## SiI3N(CH3)2* on Si-terminated HfSi(210) (cell axes b < c < a)
detailed balance with unit sticking on optB88-vdW//rev-vdW-DF2 results
remark: the same calculation in rev-vdW-DF2 missed its lab check on binding energies; an adsorbate has partly split; some starts fell apart, so it may be short-lived
log10 of the desorption rate constant in s⁻¹ (200 °C): -9.2
log10 of the desorption rate constant in s⁻¹ (300 °C): -4.6
log10 of the desorption rate constant in s⁻¹ (400 °C): -1.4